Calculated properties

| crystal | case | method | remark | result |
|---|---|---|---|---|
| HF-induced splitting of Ga(OH)$_2$(H$_2$O)-AsH$_2$ (GaAs model cluster) at its Ga–As bond under aqueous conditions | 3 further explicit waters, etchant at 1 mol/L, a path on which the metal first binds the new group | r2SCAN-D4/SMD//B3LYP-D4 | this method missed its lab check; the change with temperature is unreliable; the metal has fewer neighbors than in many solids, so may react far more easily than its film; the metal may hold too few waters; ωB97M-V's barriers on metals are below measured ones | per-bond log10 TST rate (rate in s⁻¹) for 1 M etchant at T = 80 °C 2.7 |
| Ga$_2$O$_3$ with an amorphous structure | O atom (bonded to 3 Ga; 3.01 Å from the defect) at an O vacancy (charge +2; the missing O was bonded to 3 Ga; nearest metals Ga at 2.4 Å, Ga at 2.4 Å, Ga at 3.0 Å, Ga at 3.2 Å and Ga at 3.5 Å) | r²SCAN | such values missed their lab check; a learned potential made the glass; includes a lasting rearrangement of the glass | ¹⁷O C_Q 4.97 MHz; asymmetry η$_Q$ of the quadrupole coupling tensor 0.28 |
| hydroxylated α-cristobalite SiO$_2$(101) (single silanols, 4.9 OH/nm²) | C atom (in C7H19HfN2O; bonded to 3 H and C; one of 2 alike) of the adsorbed product of the step O-Hf(NEtMe)3* + MeOH → O-Hf(NEtMe)2(OMe)* + HNEtMe (earlier: Hf(NEtMe)4 binds at O-H and loses NEtMe as HNEtMe), coverage 0.61 per nm² | r2SCAN+rVV10 | the product may have lower forms | bonded C–H distance 1.09 Å; bond length d(C-C) 1.53 Å; height above the topmost non-hydrogen atom of the adsorbate-free surface 1.7 Å |
| free-standing (010) slab of polar orthorhombic (Pca21) Hf$_{0.5}$Zr$_{0.5}$O$_2$ with 6 cation layers | polar axis c, Hf and Zr in alternate planes, bare | r2SCAN+rVV10 | not checked against measurements; the k-mesh can miss a band edge | average bulk-based EA of the two surfaces 3.15 eV |